Simulation summary

trigonal Sn2Si6C7Ge [P3m1, trigonal], neutral vacant silicon site (VSi) (site 1 of 6), 48-atom cell by DFT-r2SCAN => electronic DOS in a window of about ±0.4 eV centered on the Fermi energy 0.172 states/eV per atom
cubic zinc oxide (ZnO) [F-43m, cubic], (110) face, 8.2 Å film by DFT (LDA) (remark: doubtful: it includes the strain energy of another functional's geometry) => specific surface energy 1.1 J/m²
hexagonal zinc selenide, (10-10) face, 10.3 Å film by DFT (LDA) (remark: doubtful: it includes the strain energy of another functional's geometry) => specific surface energy 0.5 J/m²; vs experimental value: ZnSe (F-43m): surface energy 0.6 J/m² ((110) face, fracture energy, fracture experiments)
Nb2CSb MAX phase [P63/mmc], (11-20) surface, 6.6 Å film by DFT-r2SCAN => electronic DOS in a window of about ±0.2 eV centered on the Fermi energy 0.628 states/eV per atom
cubic lithium palladium antimonide (LiPd2Sb) [Fm-3m, cubic], neutral lithium-on-palladium antisite (LiPd), 32-atom cell by DFT-r2SCAN => electronic DOS in a window of about ±0.4 eV centered on the Fermi energy 0.404 states/eV per atom
A15 Ti3Ir, iron-for-iridium substitution (FeIr), 1 in 8 by DFT-PBE => a 5.002 Å, average nearest-neighbor distance at the 12-coordinate dopant site 2.770 Å, ΔV_atom/V_atom -0.578 %
Si2CGe [Pm] by DFT-PBE => electronic DOS in a window of about ±0.4 eV centered on the Fermi energy 0.073 states/eV per atom
Hf2N2O [I4/mmm] by SevenNet-l3i5+D3(BJ) (machine-learned potential) => volume per atom 17 A^3/atom
hexagonal hafnium zirconium nitride (HfZrN2) [P-6m2, hexagonal], (11-20) face, 6.3 Å film by DFT-PBE => work function φ 3.8 eV
trigonal scandium gallium aluminum nitride (ScGa2AlN4) [P3m1, trigonal], neutral aluminum-on-gallium antisite (AlGa) (site 1 of 2), 32-atom cell by DFT-PBEsol => computed maximum bandgap in the neighbourhood of the Fermi energy 2.525 eV, computed energy of the lowest unoccupied state relative to the highest occupied state 2.525 eV
rutile hafnia [P42/mnm, tetragonal], (100) face, 4.9 Å film by HSE06@PBE => computed band gap Eg 5.9 eV; vs experimental value: bulk HfO2 (monoclinic, P21/c): band gap 5.7 eV
trigonal Ni-Cu compound Ni2Cu [P-3m1, trigonal] by DFT-PBE => volume per atom 11 A^3/atom